Calculated properties

Q: What does r2SCAN meta-GGA give for In3Co4Mn (R-3m) (+1% biaxial strain in the (0001) plane) (remark: doubtful)?
A: The volume per atom is 14.5 A^3/atom.

Q: What does PET-MAD-S 1.6 (machine-learned potential) give for ThBi (P63/mmc) (remark: without LO-TO splitting)?
A: The highest-frequency Γ mode without LO–TO splitting is 123 cm⁻¹.

Experimentally, Ga2CaS4 (orthorhombic, Fddd) has a band gap of 4.2 eV.
Q: What does MS2 give for Ga2CaS4 (I422)?
A: The calculated band gap is 3.11 eV.

When Cr3Ir (Pm-3n) at ambient pressure is measured, the band gap is 0 eV (a metal, no gap).
Task: estimate the optB88-vdW result for Cr3Ir (Pm-3n) (at 5 GPa).
Answer: calculated band gap 0.00 eV